Simulation summary

crystal & space group & case & method & result \\
\hline
BOI & No. 176 & - & PBE & formation enthalpy -1.33 eV atom⁻¹ \\
Rb2CuAuBr6 & No. 12 & - & HSE06 & formation enthalpy -0.99 eV atom⁻¹ \\
RhPtSi & No. 62 & spin polarization neglected & r2SCAN & calculated band-gap energy 0.00 eV \\
Rb5Mn6Sb4As2 & I4/mmm & - & PBE & formation enthalpy -0.20 eV atom⁻¹ \\
LiCoNiGe & F-43m & - & r2SCAN & crystal density 7.43 g/cc; cohesive energy Ec 3.95 eV atom⁻¹; density of states at the Fermi energy 0.29 per eV per atom \\
ErNiSn & No. 189 & - & PBE & formation enthalpy -0.67 eV atom⁻¹ \\
NaCaY2F9 & No. 173 & - & the Bethe-Salpeter equation (on r2SCAN's bands) & BSE-calculated electron–hole binding energy of the lowest-lying spin-singlet exciton 1.812 eV; energy of the first non-dark singlet exciton relative to the lowest singlet 14 meV; exciton singlet–triplet splitting 133.2 meV \\
Mg3NiO4 & No. 139 & - & r2SCAN+U & net spin moment 0.00 μ_B/atom \\